Computed values

- MnCo2Pt3Ni2 [P4mm]: MACE-MPA-0 (machine-learned potential) enthalpy of formation -0.07 eV/atom
- H3AlO3 [P212121]: DFT-PBE enthalpy of formation -1.73 eV/atom [observed: H3AlO3 (gibbsite (hydrargillite), P21/c): formation enthalpy = -1300 kJ/mol (298 K)]
- Cu2InSn [P4/mmm]: PET-OMat-S (machine-learned potential) (remark: doubtful: it relaxed to a cell whose proportions differ from the given one's by over 8%) enthalpy of formation 0.17 eV/atom
- SnPbSi [P3m1]: PET-MAD-S 1.6 (machine-learned potential) enthalpy of formation 0.34 eV/atom